Calculated properties

crystal  symmetry  system  functional  energy in BEEF-vdW above the mixture of its competing phases [meV per atom]
Ni11Ge3Si3  Pmn2_1, No. 31  compare: mixture  BEEF-vdW against the same mixture relaxed again  35
V-Re compound V2Re  I4/mmm, No. 139  compare: mixture  BEEF-vdW against the same mixture relaxed again  -10
Tm-Pt-In compound TmPt4In  F-43m, No. 216  compare: mixture  BEEF-vdW against the same mixture  114